{"compound": "O₄Sn₃Zn", "space_group": "#38", "method": "PBE+D3", "V/N [Å³/atom]": 18.1}
{"compound": "(100)-oriented orthorhombic NiSi surface", "space_group": "#62", "system": "10.2 Å thick film", "method": "PBEsol", "average nearest-neighbor distance [Å]": 2.264, "slab thickness between the outermost nuclei [Å]": 9.199, "shortest interatomic contact [Å]": 2.227}
{"compound": "Si₈Ta₂TiV", "space_group": "#8", "method": "RPBE", "D(E) averaged from about 0.4 eV below to about 0.4 eV above EF [states/eV per atom]": 0.469}
{"compound": "AlMgO₄Sc", "space_group": "#160", "system": "neutral point defect Sc(Mg), 28 atoms per supercell, pure elements as reference", "method": "SevenNet-l3i5 (machine-learned potential)", "ΔEf [eV]": -0.16}
{"compound": "Ag₁₆Cd₂Na₉", "space_group": "#189", "system": "pair in the far arrangement", "method": "PBEsol", "D(E) averaged from about 0.4 eV below to about 0.4 eV above EF [states/eV per atom]": 0.270}
{"compound": "CoNiSi₃Ti", "space_group": "#160", "system": "point defect Mo(Ti), (0001) biaxial strain ε∥ = -1% (ordered-cell indexing), 1 of 4 sublattice sites", "method": "LAK", "D(E) averaged from about 0.4 eV below to about 0.4 eV above EF [states/eV per atom]": 0.213}
{"compound": "(0001)-oriented α-Zr surface", "space_group": "#194", "system": "5.2 Å thick film", "method": "PBE", "vacuum work function [eV]": 4.05, "measured": "Zr (P63/mmc): work function = 4 eV"}
{"compound": "InGa2SbAs2", "space_group": "P3m1", "system": "Cd substituting for Ga (next to 1 As and 3 Sb), 12.5% Cd", "method": "PBEsol", "D(E) averaged from about 0.4 eV below to about 0.4 eV above EF [states/eV per atom]": 0.121}
{"compound": "R-Nb2O5", "space_group": "C2/m", "method": "SevenNet-0 (machine-learned potential)", "formation enthalpy [eV/atom]": -2.57, "measured": "Nb2O5 (phase not stated): formation enthalpy = -455.2 kcal/mol (298 K, combustion calorimetry)"}
{"compound": "AlBN₂", "space_group": "#26", "method": "r2SCAN", "cell length a [Å]": 2.824, "b-axis lattice constant [Å]": 5.004, "lattice parameter c [Å]": 4.553}
{"compound": "TiAl", "space_group": "P4/nmm", "system": "(100) surface, 7.0 Å film", "method": "vdW-DF-cx", "vacuum work function [eV]": 3.19}
{"compound": "AuP₂Tl", "space_group": "#160", "system": "neutral point defect P(Tl), periodic cell with 28 atoms", "method": "PBEsol", "mean radial displacement of the defect's first coordination shell (positive outward) [Å]": -0.347, "greatest distance moved by any host atom [Å]": 0.449}